First-principles data

hydroxylated monoclinic ZrO2(-111), with 4.5 bridging OH per nm², carrying the product of O-H* + MoCp2H2 → O-MoH2(C5H5)* + CpH, reaction MoH2(C5H5)* + H2 → MoH3* + CpH, A = 1.33 nm² per cell by ωB97M-V//r²SCAN+rVV10 (remark: not checked against measurements) → ΔE_rxn (separated reactants → adsorbed products) 0.34 eV, ΔE_rxn (separated reactants → separated products) 1.66 eV, desorption energy of the gaseous by-product 1.33 eV
a-HfO₂ (6.7 OH/nm²), reaction [C4H9S]* + LaCp3 → C5H5* + [C4H9S]La(C5H5)2* (LaCp3 = tris(cyclopentadienyl)lanthanum) at a full inhibitor layer of butanethiol (bound by BuSH + OH* → C4H9S* + H2O; 3.3 per nm²), A = 1.19 nm² per cell by HSE06-D3(BJ)//r²SCAN+rVV10 (remark: not checked against measurements; in the adsorbed product the ligand only bridges to the surface; one patch of a glass that a learned potential made) → ΔE_rxn (separated reactants → adsorbed products) -0.52 eV
bare Mo(110), reaction Si(OH)(OtBu)3 → Si(OtBu)3* + OH* (Si(OH)(OtBu)3 = tris(tert-butoxy)(hydroxy)silane) at a full inhibitor layer of (dimethylamino)trimethylsilane (bound by SiMe3(NMe2) → SiC5H14N* + ½ H2; 2.0 per nm²), 1.54 nm² cell by optB88-vdW//r²SCAN+rVV10 (remark: not checked against measurements; a product has no bond to the surface, and might desorb; other bonds change too; the inhibitors move aside, over an unknown barrier) → ΔE_rxn (separated reactants → adsorbed products) -1.63 eV
amorphous Si3N4 with 4.3 NH2 and 4.3 NH per nm², reaction C4H7O2* + H2O → nPrCOOH + OH* at a full inhibitor layer of butanoic acid (bound by nPrCOOH + NH2* → C4H7O2* + NH3; 4.3 per nm²), 1.16 nm² cell by ωB97M-V//r²SCAN+rVV10 (remark: r2SCAN+rVV10 missed its lab check on layers' densities and losses; its edge-sharing tetrahedra may be unusually reactive; one patch of a glass that a learned potential made; the slab has a lower form) → ΔE_rxn (separated reactants → adsorbed products) -0.34 eV, ΔE_rxn (separated reactants → separated products) 0.30 eV, desorption energy of the gaseous by-product 0.64 eV
Si0.5Ge0.5(100), with OH on each dimer's Si and H on its Ge, on alternate sides of the row, reaction Ru(tmm)(CO)3 → Ru(tmm)(CO)2* + CO (Ru(tmm)(CO)3 = tricarbonyl(trimethylenemethane)ruthenium) at a full inhibitor layer of (dimethylamino)trimethylsilane (bound by SiMe3(NMe2) + H* → SiC3H9* + C2H7N; 3.3 per nm²), less one molecule per cell,, 1.22 nm² cell by optB88-vdW//r²SCAN+rVV10 (remark: not checked against measurements; one random arrangement of the alloy) → ΔE_rxn (separated reactants → separated products) 0.79 eV
bare Co(0001), reaction Ru(PhEt)(Et-chd) → Ru(Et-chd)* + PhEt* (Ru(PhEt)(Et-chd) = (1-ethyl-1,4-cyclohexadiene)(ethylbenzene)ruthenium), 1.47 nm² cell by optB88-vdW//r²SCAN+rVV10 (remark: not checked against measurements) → ΔE_rxn (separated reactants → adsorbed products) -2.52 eV
ZnO(0001) (wurtzite, hydroxylated, bridging OH 5.6/nm²), reaction HfCl4 → HfCl3* + Cl* at a full inhibitor layer of aniline (bound by aniline + OH* → C6H6N* + H2O; 4.9 per nm²), less one molecule per cell,, A = 1.44 nm² per cell by optB88-vdW//r²SCAN+rVV10 (remark: not checked against measurements; a product has no bond to the surface, and might desorb; a surface atom is drawn up, over an unknown barrier; other bonds change too; the polar slab has an unscreened field) → ΔE_rxn (separated reactants → adsorbed products) -1.59 eV
a-SiO₂ (4.1 OH/nm²), reaction [C8H18O3P]* + Mo(CO)6 → [C8H18O3P]Mo(CO)5* + CO at a full inhibitor layer of octylphosphonic acid (bound by OctPO3H2 + OH* → PC8H18O3* + H2O; 4.1 per nm²), less one molecule per cell,, A = 1.45 nm² per cell by ωB97M-V//r²SCAN+rVV10 (remark: not checked against measurements; one patch of a glass that a learned potential made; the reference layer relaxed to a lower form; the slab has a lower form) → ΔE_rxn (separated reactants → adsorbed products) 1.10 eV
clean (100)-oriented TiN surface, reaction C2F3O2* → C2F3O* + O* at a full inhibitor layer of CF3COOH (bound by CF3COOH → C2O2F3* + ½ H2; 5.6 per nm²), A = 1.78 nm² per cell by rev-vdW-DF2//r²SCAN+rVV10 (remark: r2SCAN+rVV10 missed its lab check on layers' densities and losses; the products may lie far above their lowest places) → reaction energy excluding product desorption 2.50 eV
bare W(110), reaction Mo(cht)(CO)3 → Mo(cht)(CO)2* + CO* (Mo(cht)(CO)3 = tricarbonyl(cycloheptatriene)molybdenum) at a full inhibitor layer of pyridine (bound by pyridine → C5H4N* + ½ H2; 4.7 per nm²), 1.48 nm² cell by optB88-vdW//r²SCAN+rVV10 (remark: not checked against measurements; the inhibitors move aside, over an unknown barrier) → ΔE_rxn (separated reactants → adsorbed products) 0.17 eV
amorphous MoO3 with 4.1 OH per nm² (a model of molybdenum's native oxide), reaction [C2H5O]* + Ru(tmm)(CO)3 → [C2H5O]Ru(tmm)(CO)2* + CO (Ru(tmm)(CO)3 = tricarbonyl(trimethylenemethane)ruthenium) at a full inhibitor layer of ethanol (bound by EtOH + OH* → C2H5O* + H2O; 3.4 per nm²), 1.46 nm² cell by optB88-vdW//r²SCAN+rVV10 (remark: not checked against measurements; one patch of a glass that a learned potential made) → ΔE_rxn (separated reactants → separated products) 1.12 eV
bare copper(111), reaction [C6H6N]* + Ta(NtBu)(NMe2)3 → NMe2* + [C6H6N]Ta(NtBu)(NMe2)2 (Ta(NtBu)(NMe2)3 = (tert-butylimido)tris(dimethylamido)tantalum) at a full inhibitor layer of aniline (bound by aniline → C6H6N* + ½ H2; 5.4 per nm²), less one molecule per cell,, A = 1.48 nm² per cell by optB88-vdW//r²SCAN+rVV10 (remark: not checked against measurements; a surface atom is drawn up, over an unknown barrier) → ΔE_rxn (separated reactants → adsorbed products) 0.13 eV, ΔE_rxn (separated reactants → separated products) 1.79 eV
non-crystalline RuO₂ skin on Ru(0001) carrying 3.8 OH groups per nm² (native oxide of ruthenium, modelled), reaction O-H* + CoCp2 → O-Co(C5H5)* + CpH (CoCp2 = bis(cyclopentadienyl)cobalt), A = 1.57 nm² per cell by optB88-vdW//r²SCAN+rVV10 (remark: not checked against measurements; its electronic state is in doubt; one patch of a glass that a learned potential made) → ΔE_rxn (separated reactants → adsorbed products) -0.70 eV, ΔE_rxn (separated reactants → separated products) 0.75 eV, overall reaction energy, separated reactants to separated products (annealed surface) -0.22 eV, desorption energy of the gaseous by-product 1.45 eV
dimerized Si(100)-(2×1) slab bearing one NH₂ per dimer along one side of the row and one H per dimer along the other, reaction Si-H* + RuO4 → Si-(RuO4·H)*, A = 1.18 nm² per cell by HSE06-D3(BJ)//r²SCAN+rVV10 (remark: not checked against measurements) → ΔEr for forming the adsorbed products from the non-interacting reactants, with the surface annealed -4.86 eV
bare ruthenium(0001), reaction [C3H3N2]* + Ru(tmm)(CO)3 → [C3H3N2]Ru(tmm)(CO)2* + CO (Ru(tmm)(CO)3 = tricarbonyl(trimethylenemethane)ruthenium) at a full inhibitor layer of imidazole (bound by imidazole → C3H3N2* + ½ H2; 4.4 per nm²), A = 1.57 nm² per cell by r²SCAN+rVV10 (remark: not checked against measurements; the separated products may be too high) → ΔE_rxn (separated reactants → separated products) 0.43 eV
amorphous Si₂N₂O (1.7 NH₂/nm², 3.4 OH/nm², 3.4 NH/nm²), reaction N-H* + Hf(OtBu)4 → N-Hf(OtBu)3* + tBuOH (Hf(OtBu)4 = tetrakis(tert-butoxo)hafnium), A = 1.18 nm² per cell by optB88-vdW//r²SCAN+rVV10 (remark: not checked against measurements; its edge-sharing tetrahedra may be unusually reactive; one patch of a glass that a learned potential made; the slab has a lower form) → ΔE_rxn (separated reactants → adsorbed products) -1.39 eV, ΔE_rxn (separated reactants → separated products) -0.30 eV, overall reaction energy, separated reactants to separated products (annealed surface) -0.48 eV, desorption energy of the gaseous by-product 1.09 eV